Calculated properties

Bi$_{2}$Te [P-3m1] was studied in r²SCAN+rVV10, where its formation enthalpy equals -0.15 eV atom⁻¹.
Mg$_{3}$OsO$_{6}$ [Ia-3] was studied in r²SCAN, where its magnetization M equals 0.20 μ_B/atom.
Ta3Mn3C [I41md] was studied in r²SCAN, where its G-modulus equals 135 GPa and its Young's modulus equals 317 GPa.
SrV4Si2 [Cmmm] was studied in r²SCAN, where its cell volume per atom equals 18.3 Å³ per atom.